Simulation summary

amorphous Ga-Zn oxide (Ga:Zn = 5:1), O atom (neighbours Ga at 1.86 Å (which has 4 O), Ga at 1.96 Å (4 O), Zn at 2.06 Å (5 O), Ga at 2.13 Å (6 O); 2.61 Å from the defect) at an O vacancy holding one H (charge +1; as H on metal; the missing O was bonded to 3 Ga; nearest metals Ga at 1.8 Å, Ga at 2.1 Å, Ga at 2.9 Å, Ga at 3.1 Å and Ga at 3.7 Å); r2SCAN ΔSCF (remark: not checked against measurements; a learned potential made the glass; includes a lasting rearrangement of the glass; without the cell's charged background, about 0.2 eV higher per unit of positive charge); O 1s chemical shift in binding energy, referenced to the average of all O sites in the defect-free film 0.45 eV